Calculated properties

Within r²SCAN, a SmMoO₄F(102̄) slab (P2₁/c, no. 14) is found to have an adsorption energy of whole H2 in r2SCAN of -0.12 eV.

The (001) surface plane of güggenite (Cu₂MgO₃) was studied in r²SCAN, where its adsorption energy of whole H2 in r2SCAN equals -0.11 eV.

The (112) surface plane of praseodymium silver arsenide PrAgAs₂ (P4/nmm, no. 129) was studied in r²SCAN, where its adsorption energy of whole H2 in r2SCAN equals -0.17 eV.

Within r²SCAN, a Sc₅GeTe₄(001) slab (I4/m, no. 87) is found to have an adsorption energy of whole H2 in r2SCAN of -0.21 eV.

Within r²SCAN, the (001) surface plane of lanthanum bismuth oxide La₉Bi₅O₅ (P4/n, no. 85) is found to have an adsorption energy of whole H2 in r2SCAN of -0.09 eV.

The (100) surface of GdGaO3 (Pnma) was studied in r²SCAN, where its adsorption energy of whole H2 in r2SCAN equals -0.16 eV.

Within r²SCAN, the (0001) surface plane of NaMg₃Ga₈ intermetallic (P3m1, no. 156) is found to have an adsorption energy of whole H2 in r2SCAN of -0.05 eV.

an α-K₂Hg₃Ge₂S₈(210) slab was studied in r²SCAN, where its adsorption energy of whole H2 in r2SCAN equals -0.08 eV.

Within r²SCAN, an ordered Hf₀.₂₅Zr₀.₇₅(202̄1) slab (P6₃/mmc, no. 194) is found to have an adsorption energy of whole H2 in r2SCAN of -0.50 eV.

Within r²SCAN, the (110) surface of BaV3O6 (Immm) is found to have an adsorption energy of whole H2 in r2SCAN of -0.08 eV.

Within r²SCAN, the (112̄1) surface plane of niobium manganese germanide NbMnGe (P6̄2m, no. 189) is found to have an adsorption energy of whole H2 in r2SCAN of -0.63 eV.

a Mg₂CdTeSe₂(010) slab (Cmc2₁, no. 36) was studied in r²SCAN, where its adsorption energy of whole H2 in r2SCAN equals -0.11 eV.